| Formula | Symmetry | Theory | Result |
|---|---|---|---|
| hexagonal MoN₂Nb | P6̄m2 | PBEsol | lattice parameter a 2.932 Å; unit-cell edge length c 5.445 Å; ρ_calc 8.880 g cm⁻³; ⟨d_NN⟩ 2.165 Å; minimum nearest-neighbour distance for Mo 2.157 Å |
| rhombohedral Bi₅Sb₃ | R3m | PW91 | bulk modulus K 33 GPa |